Computed values

With EV93, we obtain for N-diniobium pentoxide ((001) plane strained biaxially by +2%) a calculated bandgap energy of 1.96 eV. As measured, unstrained Nb2O5 (phase not stated) has a band gap of 3.4 eV (approximate).